DFT results

At the r2SCAN+rVV10//rev-vdW-DF2 level, adsorbed CH3O on Al-terminated NiAl(100) (remark: the same calculation in rev-vdW-DF2 missed its lab check) shows an E_form (ref. CH4(g), H2O(g), H2(g)) of -0.84 eV.
According to r2SCAN, cleavage along the (0001) plane of SiC [#186] (6H, interlayer spacing 1.89 Å at the cut, complementary Si- and C-terminated faces) (remark: not checked against measurements) has a maximum traction under rigid separation of 57.5 GPa and a displacement jump at peak traction of 0.52 angstrom.
According to PBEsol, the Co impurity on the (111) surface of Rh [#225] (vicinal (332) face without reconstruction, 12.3 Å terraces separated by close-packed B ledges (triangular microfacets), one Co solute per 8.0 Å of ledge, incorporated in place of an edge Rh atom) (remark: converged only to about 0.04 eV) has a change in work function (Φ − Φ_clean) of 0.08 eV.
At the r2SCAN+rVV10 with PBEsol's Born charges and ε∞ level, perovskite SrTiO3 with 2 Na for Sr and 1 O vacancy in 8 formula units (lowest arrangement found, stress-free, space group P1, pseudocubic axes a ≤ b ≤ c, single domain at 0 K and fixed strain) (remark: this method missed its lab check; seems to include a switch that may be irreversible; the cell is polar, so this may be a frozen ferroelectric's response; its symmetry isn't settled; omits the quantum motion that keeps real SrTiO3 non-polar) shows a large-signal permittivity along a over ±1 MV/cm of 186, a field-induced polarization along a at 1 MV/cm (stiffer sense) of 13.96 μC/cm2 and a stored energy density at 1 MV/cm along a (stiffer field polarity) of 5.31 J/cm³.